- Zn4GaAl5 in C2/m: DFT-r2SCAN mean Bader charge (Zn) -0.49 e, mean Bader charge (Ga) -0.73 e, mean Bader charge (Al) 0.54 e
- Tl2Cr2SnS6 in P-31m: DFT-r2SCAN mean Bader charge (Tl) 0.65 e, mean Bader charge (Cr) 1.42 e, mean Bader charge (Sn) 1.70 e, mean Bader charge (S) -0.97 e
- Ac2ONI in I-4m2: r2SCAN+rVV10 mean Bader charge (Ac) 2.04 e, mean Bader charge (O) -1.44 e, mean Bader charge (N) -1.84 e, mean Bader charge (I) -0.81 e
- CaCuGa in Imm2: DFT-r2SCAN mean Bader charge (Ca) 1.35 e, mean Bader charge (Cu) -0.68 e, mean Bader charge (Ga) -0.68 e
- Ti4V2Zn3C3 in C2/c: DFT-r2SCAN mean Bader charge (Ti) 1.50 e, mean Bader charge (V) 1.19 e, mean Bader charge (Zn) -0.80 e, mean Bader charge (C) -1.98 e
- C12H10O16Tb2 in P-1: r2SCAN+rVV10 mean Bader charge (Tb) 2.35 e, mean Bader charge (H) 0.53 e, mean Bader charge (C) 0.87 e, mean Bader charge (O) -1.28 e
- ScZnIn2 in Ama2: DFT-r2SCAN mean Bader charge (Sc) 1.39 e, mean Bader charge (Zn) -0.39 e, mean Bader charge (In) -0.50 e
- Sr5Ga4 in C2/m: DFT-r2SCAN mean Bader charge (Sr) 1.24 e, mean Bader charge (Ga) -1.55 e